Relaxed structures from a DFT study of interstitial H near the interface of Al2O3 on In-terminated InP(001)

They can include metastable forms and reference structures, such as a clean host or a free molecule. Learned potentials proposed many of the starting structures, and made any amorphous part.

A periodic cell (Al58H3In56O98P48, net moment 1 μB), relaxed in r2SCAN:
263
Lattice="11.8136 0 0 0 11.8136 0 0.3338 0.4991 31.6408" pbc="T T T"
In 6.465 5.721 -0.001
In 0.51 0.136 0.069
In 8.98 3.045 0.134
O 7.893 10.852 0.106
In 2.759 3.311 0.213
In 11.505 6.293 0.16
In 6.064 0.042 0.422
In 8.928 9.234 0.904
In 2.94 9.093 1.004
P 4.526 4.759 1.532
P 7.409 1.78 1.699
P 10.275 4.648 1.683
P 1.548 1.719 1.816
P 1.356 7.411 1.837
P 7.318 7.494 1.767
P 10.649 10.782 1.861
P 4.552 10.65 2.043
In 5.891 3.282 3.14
In 8.963 0.309 3.198
In 11.796 3.183 3.16
In 3.091 6.096 3.195
In 8.854 6.102 3.254
In 0.046 9.107 3.316
In 2.978 0.346 3.393
In 5.982 9 3.368
P 1.546 4.625 4.627
P 10.363 1.779 4.75
P 7.38 4.648 4.73
P 10.376 7.573 4.726
P 7.505 10.579 4.687
P 4.532 1.803 4.755
P 4.426 7.593 4.785
P 1.552 10.566 4.785
In 5.999 0.241 6.171
In 11.84 0.248 6.19
In 8.871 3.21 6.226
In 0.096 6.113 6.205
In 5.957 6.136 6.229
In 8.934 9.091 6.2
In 2.987 3.215 6.253
In 3.009 9.119 6.271
H 1.534 4.682 7.075
P 1.524 1.684 7.689
P 7.438 1.702 7.704
P 4.501 4.668 7.715
P 10.365 4.68 7.683
P 1.517 7.643 7.705
P 7.432 7.64 7.681
P 4.519 10.599 7.689
P 10.385 10.578 7.684
In 11.866 3.198 9.139
In 3.013 0.232 9.169
In 8.923 0.234 9.177
In 5.971 3.189 9.18
In 2.994 6.139 9.153
In 8.912 6.17 9.159
In 5.963 9.105 9.176
In 11.849 9.113 9.173
P 4.477 1.725 10.646
P 10.408 1.712 10.645
P 1.504 4.689 10.633
P 7.448 4.688 10.639
P 4.492 7.598 10.637
P 1.511 10.587 10.645
P 10.395 7.62 10.657
P 7.445 10.571 10.652
In 5.987 0.269 12.109
In 2.984 3.217 12.091
In 8.942 3.219 12.096
In 5.984 6.153 12.144
In 2.97 9.059 12.066
In 8.91 9.084 12.127
In 11.857 0.235 12.162
In 11.861 6.142 12.156
P 4.467 10.544 13.473
P 1.501 1.787 13.593
P 7.465 1.774 13.57
P 10.4 4.649 13.641
P 4.48 4.66 13.584
P 1.517 7.641 13.629
P 7.495 7.588 13.648
P 10.349 10.558 13.624
In 3.034 0.25 14.903
In 5.99 9.174 14.969
In 8.915 0.303 15.073
In 5.941 3.181 15.073
In 3.001 6.121 15.052
In 11.766 9.032 15.125
In 11.841 3.194 15.185
In 8.951 6.079 15.179
P 4.635 1.472 16.448
P 4.61 7.588 16.442
P 1.415 10.742 16.368
P 7.28 10.77 16.47
P 7.425 4.574 16.643
P 1.564 4.702 16.597
P 10.403 1.648 16.669
P 10.491 7.451 16.746
In 2.97 9.12 17.45
In 8.816 9.122 17.547
In 3.036 2.929 17.654
In 6.317 6.433 17.966
In 0.325 0.417 18.187
In 8.833 2.987 18.178
O 1.482 7.953 18.356
In 6.03 0.345 18.459
In 0.473 6.161 18.467
O 7.289 8.111 18.603
O 1.493 2.022 18.781
O 7.76 1.398 19.147
O 4.421 3.306 19.154
H 9.593 4.065 19.297
O 2.648 10.152 19.307
O 8.595 10.244 19.363
O 3.333 5.975 19.666
Al 1.285 8.999 19.742
O 4.289 0.672 19.755
O 5.602 10.239 19.807
O 0.666 4.586 19.912
Al 7.112 9.295 19.922
Al 4.56 4.813 19.995
O 6.036 5.818 19.967
O 11.386 9.334 19.983
O 11.516 11.779 20.112
Al 1.083 2.907 20.238
Al 10.07 10.656 20.329
Al 3.946 10.837 20.323
O 11.694 6.936 20.626
Al 4.341 2.22 20.743
Al 7.921 1.409 20.959
O 11.368 2.46 21.002
O 6.21 2.165 21.125
Al 3.037 6.792 21.143
O 2.227 8.317 21.093
O 2.557 2.917 21.226
O 9.488 0.445 21.338
Al 0.395 5.484 21.398
O 7.115 8.229 21.386
Al 6.155 6.709 21.538
Al 10.925 8.329 21.495
O 4.709 4.005 21.585
O 9.53 9.543 21.611
O 8.487 3.052 21.699
Al 11.332 0.795 21.808
O 3.147 10.631 21.988
Al 10.213 3.247 22.133
Al 6.647 3.665 22.124
O 2.062 5.633 22.135
O 4.491 6.893 22.137
O 7.256 11.94 22.136
O 4.228 1.158 22.342
O 10.872 4.878 22.401
O 1.201 0.891 22.55
Al 3.019 4.058 22.59
O 6.868 5.431 22.553
O 9.818 7.378 22.629
Al 2.12 9.24 22.623
Al 8.427 8.562 22.681
O 0.3 9.05 22.673
Al 5.904 1.056 22.81
Al 8.903 11.51 23.013
Al 2.813 12.113 23
O 10.798 11.459 23.22
O 10.926 2.283 23.444
O 6.438 2.666 23.573
Al 10.187 6.012 23.649
O 1.561 3.708 23.763
O 2.839 8.087 23.787
O 4.099 4.726 23.875
O 8.495 9.976 23.863
Al 0.988 2.022 23.959
Al 3.77 6.544 23.977
O 7.564 7.697 24.023
Al 11.727 10.212 23.979
O 8.756 1.11 24.155
O 1.745 10.322 24.235
Al 7.158 6.012 24.252
O 8.87 5.184 24.447
O 2.741 1.209 24.546
O 6.084 0.422 24.583
O 11.665 6.346 24.593
Al 7.255 1.732 24.805
Al 1.127 5.087 24.869
O 5.272 6.836 24.853
Al 10.228 1.626 25.097
Al 8.129 8.948 25.292
Al 2.357 8.961 25.253
O 12.015 1.413 25.415
Al 4.984 4.518 25.386
O 6.721 4.748 25.421
O 2.562 5.939 25.386
O 10.95 9.553 25.412
O 6.319 9.558 25.581
O 9.4 7.581 25.758
Al 8.453 4.122 25.898
Al 11.319 7.753 25.873
O 10.15 3.309 25.977
Al 5.37 8.155 26.048
Al 3.648 1.369 26.062
O 4.569 2.934 26.131
Al 6.038 11.232 26.053
O 7.759 2.492 26.254
O 1.201 8.303 26.385
O 3.691 8.734 26.365
O 9.684 0.457 26.487
O 0.997 4.262 26.452
O 4.523 11.788 26.745
O 8.548 9.717 26.899
Al 10.226 10.511 26.884
Al 0.716 0.959 26.997
O 4.463 5.302 27.004
Al 2.582 5.068 27.142
Al 11.367 3.576 27.241
O 11.059 6.519 27.196
Al 9.293 6.634 27.239
O 6.529 7.444 27.241
O 12.03 11.157 27.237
O 2.355 1.422 27.311
O 8.609 5.039 27.439
O 6.897 12.075 27.403
Al 8.383 1.28 27.592
Al 2.564 8.067 27.749
Al 4.783 3.623 27.894
O 11.507 1.981 28.046
O 1.895 6.406 28.109
Al 5.525 6.311 28.26
Al 7.628 8.851 28.255
O 3.042 3.775 28.372
O 10.78 9.416 28.418
O 4.125 7.525 28.542
Al 5.355 12.139 28.531
O 4.86 2.051 28.623
O 6.128 4.612 28.643
Al 12.054 6.119 28.557
O 6.055 9.678 28.619
O 8.814 7.467 28.661
O 8.537 2.668 28.766
O 11.639 4.417 28.821
Al 0.383 10.35 28.77
Al 3.041 1.902 28.94
Al 7.857 4.248 28.907
O 1.974 9.505 28.856
O 9.193 12.114 29.032
O 3.659 11.929 29.339
Al 10.642 1.209 29.42
Al 5.146 8.543 29.566
Al 9.987 8.392 29.678
O 11.448 7.103 29.804
O 8.447 9.534 29.768
O 6.104 7.086 29.921
O 11.778 11.698 29.898
Al 2.997 10.486 29.972
Al 8.027 11.204 29.995
O 6.425 12.015 30.015
O 1.723 2.145 30.149
Al 0.552 3.486 30.173
O 8.114 4.837 30.607
O 10.899 2.471 30.728
O 4.151 9.36 30.716
H 4.284 2.992 30.87
O 1.27 4.738 31.188
O 10.366 8.444 31.429
O 2.097 10.827 31.435

A periodic cell (Al58H3In56O98P48, net moment 1 μB), relaxed in r2SCAN:
263
Lattice="11.8136 0 0 0 11.8136 0 0.3338 0.4991 31.6408" pbc="T T T"
In 8.998 3.06 0.145
O 7.89 10.854 0.066
In 11.492 6.294 0.167
In 2.741 3.361 0.27
In 6.067 0.045 0.388
In 8.894 9.228 0.911
In 2.913 9.105 0.989
P 4.469 4.849 1.55
P 7.39 1.798 1.687
P 10.202 4.702 1.688
P 1.478 1.73 1.8
P 7.212 7.574 1.773
P 10.613 10.812 1.838
P 1.325 7.435 1.869
P 4.513 10.695 2.022
In 11.695 3.2 3.09
In 5.876 3.367 3.069
In 8.931 0.327 3.189
In 3.079 6.114 3.216
In 8.755 6.185 3.216
In 11.82 9.156 3.296
In 2.911 0.36 3.362
In 5.968 9.084 3.381
P 1.261 4.828 4.558
P 4.55 1.796 4.697
P 7.356 4.676 4.728
P 10.285 7.66 4.708
P 7.473 10.651 4.731
P 10.332 1.805 4.753
P 4.399 7.646 4.798
P 1.527 10.584 4.798
H 1.76 3.813 5.427
In 5.994 0.272 6.204
In 11.821 0.279 6.171
In 8.849 3.243 6.222
In 5.955 6.196 6.198
In 11.734 6.245 6.233
In 8.893 9.161 6.219
In 2.98 9.137 6.289
In 3.356 2.942 6.554
P 1.498 1.716 7.73
P 7.411 1.762 7.735
P 10.342 4.702 7.713
P 1.477 7.647 7.716
P 7.416 7.674 7.698
P 4.483 10.635 7.71
P 10.377 10.626 7.701
P 4.523 4.762 7.784
In 2.99 0.236 9.227
In 8.902 0.273 9.185
In 11.841 3.244 9.188
In 2.947 6.191 9.207
In 8.892 6.206 9.182
In 5.943 9.141 9.183
In 11.827 9.139 9.185
In 5.992 3.241 9.254
P 10.392 1.737 10.663
P 4.463 1.758 10.666
P 1.488 4.717 10.673
P 7.452 4.74 10.694
P 4.478 7.634 10.655
P 10.378 7.652 10.676
P 1.481 10.6 10.678
P 7.43 10.602 10.66
In 5.978 0.296 12.125
In 2.975 3.24 12.123
In 8.941 3.246 12.129
In 2.957 9.084 12.093
In 8.892 9.117 12.142
In 11.837 0.261 12.188
In 5.963 6.193 12.177
In 11.838 6.179 12.184
P 4.46 10.57 13.485
P 1.487 1.809 13.609
P 7.458 1.796 13.583
P 4.469 4.686 13.602
P 1.506 7.665 13.648
P 10.333 10.582 13.643
P 10.395 4.674 13.667
P 7.486 7.62 13.666
In 3.024 0.271 14.915
In 5.981 9.202 14.986
In 8.906 0.331 15.094
In 5.935 3.203 15.084
In 2.989 6.143 15.071
In 11.754 9.054 15.141
In 11.834 3.214 15.208
In 8.939 6.102 15.197
P 4.636 1.485 16.446
P 4.605 7.608 16.446
P 1.409 10.76 16.374
P 7.278 10.787 16.483
P 1.562 4.718 16.609
P 10.402 1.666 16.684
P 7.42 4.59 16.651
P 10.488 7.466 16.755
In 2.965 9.137 17.453
In 8.816 9.136 17.555
In 3.037 2.939 17.652
In 6.309 6.448 17.969
In 0.321 0.421 18.202
In 8.833 3.006 18.193
O 1.48 7.963 18.352
In 6.033 0.354 18.464
In 0.473 6.171 18.482
O 7.285 8.123 18.6
O 1.499 2.026 18.771
O 7.775 1.399 19.138
O 4.429 3.306 19.144
H 9.59 4.106 19.293
O 2.644 10.158 19.309
O 8.598 10.249 19.371
O 4.286 0.671 19.736
O 3.341 5.975 19.661
Al 1.286 9.001 19.746
O 5.603 10.242 19.807
O 0.679 4.585 19.907
Al 7.113 9.301 19.928
Al 4.567 4.811 19.991
O 6.04 5.818 19.961
O 11.383 9.327 19.981
O 11.527 11.772 20.121
Al 1.089 2.904 20.231
Al 10.078 10.657 20.336
Al 3.949 10.837 20.322
O 11.702 6.93 20.622
Al 4.344 2.215 20.733
Al 7.932 1.396 20.951
O 11.367 2.456 20.971
O 6.215 2.149 21.106
Al 3.047 6.788 21.141
O 2.233 8.31 21.088
O 2.563 2.912 21.216
O 9.496 0.437 21.337
Al 0.408 5.478 21.397
O 7.121 8.225 21.381
Al 6.162 6.703 21.536
Al 10.929 8.325 21.493
O 4.718 3.993 21.574
O 9.534 9.543 21.617
O 8.492 3.042 21.681
Al 11.332 0.805 21.827
O 3.159 10.614 21.985
Al 10.219 3.242 22.11
Al 6.65 3.65 22.111
O 2.074 5.626 22.131
O 4.5 6.886 22.135
O 7.258 11.913 22.109
O 4.233 1.14 22.318
O 10.884 4.866 22.39
O 1.214 0.876 22.535
O 6.872 5.414 22.535
Al 3.026 4.048 22.584
O 9.825 7.368 22.616
Al 2.126 9.228 22.623
Al 8.431 8.55 22.678
O 0.306 9.042 22.667
Al 5.908 1.033 22.786
Al 8.902 11.483 23.003
Al 2.822 12.097 22.988
O 10.797 11.444 23.23
O 10.94 2.238 23.392
O 6.439 2.641 23.553
Al 10.201 6.004 23.638
O 1.567 3.694 23.751
O 2.844 8.071 23.784
O 4.107 4.71 23.865
O 8.489 9.956 23.865
Al 1.017 2.002 23.951
Al 3.775 6.528 23.978
O 7.564 7.672 24.008
Al 11.733 10.198 23.983
O 8.749 1.1 24.124
Al 7.175 5.985 24.233
O 1.754 10.31 24.229
O 8.88 5.153 24.396
O 2.753 1.207 24.526
O 6.08 0.392 24.551
O 11.682 6.328 24.579
Al 7.246 1.706 24.79
Al 1.141 5.068 24.869
O 5.274 6.802 24.863
Al 10.247 1.578 25.047
Al 8.128 8.914 25.29
Al 2.368 8.951 25.251
O 12.029 1.372 25.386
Al 4.998 4.515 25.38
O 6.741 4.715 25.391
O 2.579 5.915 25.389
O 10.957 9.519 25.405
O 6.314 9.522 25.573
O 9.412 7.539 25.729
Al 8.482 4.078 25.833
O 10.173 3.267 25.903
Al 11.337 7.73 25.863
Al 6.015 11.197 26.017
Al 3.646 1.361 26.052
O 4.583 2.917 26.112
Al 5.37 8.122 26.064
O 7.766 2.459 26.24
O 1.004 4.241 26.443
O 1.215 8.278 26.372
O 3.698 8.725 26.361
O 9.693 12.211 26.421
O 4.508 11.764 26.716
O 8.552 9.667 26.897
Al 10.231 10.468 26.887
Al 0.708 0.938 26.988
O 4.489 5.276 27.012
Al 2.596 5.049 27.149
Al 11.356 3.561 27.211
O 11.079 6.508 27.188
Al 9.314 6.6 27.218
O 6.56 7.406 27.225
O 12.028 11.132 27.226
O 2.35 1.412 27.294
O 8.682 4.978 27.369
O 6.88 12.038 27.355
Al 8.404 1.179 27.514
Al 2.567 8.051 27.748
Al 4.813 3.59 27.875
O 11.494 1.969 28.007
O 1.901 6.387 28.111
Al 5.575 6.26 28.257
Al 7.629 8.79 28.252
O 3.068 3.754 28.362
O 10.777 9.395 28.426
O 4.142 7.497 28.514
Al 5.343 12.109 28.505
O 4.862 2.02 28.609
O 6.225 4.527 28.567
Al 12.058 6.104 28.561
O 8.831 7.419 28.645
O 6.063 9.629 28.629
O 8.767 2.56 28.675
Al 7.972 4.126 28.804
O 11.644 4.399 28.799
O 1.953 9.493 28.847
Al 0.357 10.366 28.785
Al 3.038 1.892 28.927
O 9.165 11.998 28.951
O 3.653 11.903 29.316
Al 10.501 1.285 29.354
Al 5.147 8.488 29.576
Al 9.985 8.361 29.681
O 11.449 7.088 29.808
O 8.43 9.466 29.78
O 6.107 7.02 29.898
O 11.698 11.743 29.859
Al 2.988 10.462 29.953
Al 8.004 11.14 29.962
O 6.42 11.992 29.982
O 1.72 2.14 30.13
Al 0.544 3.476 30.162
O 8.299 4.732 30.431
O 10.89 2.469 30.724
O 4.131 9.326 30.707
H 4.251 3.023 30.915
O 1.237 4.735 31.192
O 10.352 8.432 31.442
O 2.064 10.828 31.4
In 0.794 0.65 31.637
In 6.966 6.119 31.561

A periodic cell (Al58H3In56O98P48, net moment 1 μB), relaxed in r2SCAN:
263
Lattice="11.8136 0 0 0 11.8136 0 0.3338 0.4991 31.6408" pbc="T T T"
O 7.883 10.84 0.065
In 9.023 3.066 0.173
In 11.506 6.284 0.161
In 2.737 3.343 0.257
In 6.064 0.042 0.379
In 8.88 9.201 0.891
In 2.919 9.1 0.983
P 4.422 4.872 1.525
P 7.38 1.8 1.681
P 10.271 4.679 1.722
P 1.475 1.716 1.799
P 7.217 7.547 1.783
P 10.61 10.781 1.809
P 1.317 7.446 1.854
P 4.524 10.679 2.016
In 5.774 3.33 3.015
In 8.923 0.285 3.138
In 11.815 3.249 3.167
In 2.997 6.084 3.232
In 8.796 6.164 3.192
In 11.819 9.151 3.293
In 2.934 0.361 3.35
In 5.971 9.068 3.382
P 4.501 1.823 4.72
P 10.36 1.765 4.707
P 1.489 4.651 4.735
P 7.264 4.709 4.652
P 10.312 7.622 4.712
P 7.466 10.65 4.735
P 4.38 7.637 4.775
P 1.515 10.597 4.79
In 8.465 2.889 5.847
In 0.093 6.243 6.134
In 5.905 0.25 6.182
In 11.813 0.262 6.215
In 2.979 3.215 6.215
In 5.874 6.175 6.229
In 8.888 9.129 6.199
In 2.978 9.142 6.264
H 9.753 4.066 7.123
P 1.506 1.73 7.693
P 4.43 4.694 7.714
P 1.504 7.666 7.726
P 7.396 7.656 7.679
P 4.466 10.616 7.716
P 10.362 10.588 7.697
P 7.357 1.709 7.754
P 10.579 4.914 7.913
In 8.92 0.25 9.179
In 2.985 0.273 9.186
In 5.913 3.26 9.196
In 2.984 6.184 9.183
In 8.847 6.27 9.245
In 5.944 9.136 9.179
In 11.838 9.139 9.19
In 0.117 3.178 9.257
P 10.383 1.729 10.67
P 4.462 1.757 10.662
P 1.528 4.732 10.695
P 7.422 4.716 10.665
P 4.485 7.633 10.656
P 10.388 7.674 10.706
P 1.493 10.618 10.662
P 7.431 10.602 10.657
In 5.978 0.299 12.119
In 2.999 3.244 12.138
In 8.927 3.25 12.12
In 2.958 9.093 12.08
In 11.846 0.254 12.188
In 5.969 6.19 12.173
In 11.848 6.174 12.194
In 8.895 9.137 12.16
P 4.463 10.57 13.48
P 1.493 1.811 13.607
P 7.458 1.795 13.582
P 4.486 4.69 13.616
P 1.515 7.672 13.646
P 10.392 4.67 13.66
P 7.491 7.619 13.664
P 10.342 10.592 13.657
In 3.03 0.273 14.913
In 5.984 9.203 14.982
In 8.911 0.34 15.101
In 5.946 3.203 15.094
In 2.995 6.149 15.072
In 11.763 9.054 15.145
In 11.838 3.214 15.204
In 8.946 6.104 15.196
P 4.642 1.484 16.447
P 4.613 7.61 16.448
P 1.417 10.761 16.375
P 7.283 10.788 16.481
P 1.566 4.719 16.605
P 10.41 1.671 16.689
P 7.432 4.591 16.656
P 10.495 7.467 16.755
In 2.974 9.139 17.455
In 8.823 9.138 17.554
In 3.044 2.942 17.65
In 6.317 6.45 17.97
In 0.331 0.422 18.202
In 8.844 3.011 18.2
O 1.49 7.963 18.351
In 6.042 0.354 18.465
In 0.482 6.171 18.482
O 7.294 8.125 18.6
O 1.508 2.027 18.769
O 7.786 1.399 19.138
O 4.438 3.306 19.142
H 9.601 4.111 19.299
O 2.653 10.157 19.31
O 8.608 10.249 19.37
O 4.295 0.67 19.736
O 3.353 5.974 19.66
Al 1.296 9 19.747
O 5.613 10.241 19.808
O 0.691 4.585 19.907
Al 7.123 9.301 19.929
Al 4.578 4.809 19.991
O 6.051 5.817 19.961
O 11.393 9.326 19.981
O 11.537 11.771 20.121
Al 1.099 2.904 20.231
Al 10.088 10.656 20.336
Al 3.959 10.836 20.323
O 11.713 6.93 20.621
Al 4.354 2.214 20.732
Al 7.942 1.394 20.951
O 11.376 2.455 20.97
O 6.225 2.148 21.105
Al 3.059 6.786 21.141
O 2.244 8.308 21.088
O 2.574 2.91 21.215
O 9.507 0.436 21.337
Al 0.419 5.477 21.398
O 7.132 8.223 21.38
Al 6.174 6.702 21.536
Al 10.939 8.325 21.493
O 4.729 3.991 21.573
O 9.544 9.542 21.616
O 8.501 3.041 21.681
Al 11.341 0.805 21.828
O 3.17 10.612 21.985
Al 10.229 3.241 22.11
Al 6.66 3.648 22.112
O 2.085 5.624 22.129
O 4.511 6.885 22.134
O 7.268 11.911 22.107
O 4.243 1.138 22.316
O 10.894 4.865 22.39
O 1.225 0.874 22.534
O 6.882 5.412 22.536
Al 3.036 4.046 22.584
O 9.836 7.367 22.616
Al 2.138 9.225 22.623
Al 8.442 8.548 22.678
O 0.317 9.041 22.666
Al 5.918 1.03 22.784
Al 8.913 11.48 23.003
Al 2.833 12.095 22.987
O 10.807 11.442 23.231
O 10.951 2.234 23.389
O 6.449 2.638 23.553
Al 10.212 6.003 23.639
O 1.577 3.693 23.75
O 2.856 8.068 23.784
O 4.12 4.708 23.863
O 8.499 9.953 23.865
Al 1.028 2 23.951
Al 3.788 6.526 23.978
O 7.576 7.67 24.006
Al 11.745 10.197 23.983
O 8.758 1.098 24.122
Al 7.184 5.983 24.234
O 1.766 10.308 24.229
O 8.892 5.151 24.397
O 6.089 0.388 24.548
O 2.764 1.206 24.524
O 11.696 6.326 24.576
Al 7.255 1.702 24.79
Al 1.154 5.066 24.869
O 5.288 6.799 24.862
Al 10.258 1.573 25.045
Al 2.381 8.95 25.251
Al 8.139 8.911 25.29
O 12.04 1.369 25.385
Al 5.01 4.509 25.378
O 6.753 4.71 25.39
O 2.594 5.911 25.389
O 10.969 9.516 25.404
O 6.325 9.518 25.572
O 9.425 7.534 25.725
Al 8.493 4.074 25.832
O 10.184 3.263 25.897
Al 11.35 7.728 25.861
Al 6.022 11.193 26.012
Al 3.654 1.359 26.051
O 4.595 2.913 26.11
Al 5.382 8.117 26.067
O 7.776 2.454 26.241
O 1.017 4.238 26.442
O 1.227 8.275 26.37
O 3.711 8.723 26.36
O 9.703 12.206 26.418
O 4.515 11.759 26.711
O 8.565 9.661 26.897
Al 10.243 10.464 26.887
Al 0.717 0.937 26.989
O 4.507 5.271 27.011
Al 2.612 5.046 27.148
Al 11.365 3.558 27.206
O 11.093 6.505 27.183
Al 9.328 6.593 27.214
O 6.575 7.4 27.223
O 12.039 11.13 27.224
O 2.359 1.412 27.293
O 6.887 12.034 27.349
O 8.699 4.969 27.37
Al 8.413 1.169 27.509
Al 2.58 8.049 27.747
Al 4.83 3.586 27.874
O 11.502 1.969 28.006
O 1.916 6.383 28.109
Al 5.593 6.254 28.257
Al 7.644 8.782 28.252
O 3.084 3.753 28.363
O 10.789 9.392 28.426
O 4.157 7.493 28.508
Al 5.351 12.106 28.499
O 4.874 2.016 28.605
O 6.246 4.519 28.568
Al 12.073 6.1 28.556
O 8.846 7.411 28.641
O 6.081 9.622 28.631
O 8.796 2.55 28.672
Al 7.996 4.117 28.81
O 11.649 4.397 28.793
O 1.962 9.492 28.843
Al 0.365 10.368 28.786
Al 3.05 1.891 28.925
O 9.167 11.988 28.947
Al 10.49 1.295 29.347
O 3.662 11.902 29.311
Al 5.16 8.482 29.576
Al 9.999 8.35 29.678
O 11.47 7.089 29.802
O 8.444 9.456 29.783
O 6.12 7.013 29.898
Al 2.998 10.46 29.948
O 11.697 11.747 29.853
Al 8.006 11.13 29.958
O 6.426 11.988 29.974
O 1.728 2.141 30.125
Al 0.545 3.472 30.155
O 8.321 4.719 30.441
O 10.894 2.469 30.724
O 4.141 9.323 30.701
H 4.262 2.979 30.934
O 1.238 4.732 31.18
O 10.345 8.398 31.441
O 2.071 10.829 31.392
In 0.796 0.65 31.626
In 6.958 6.094 31.566
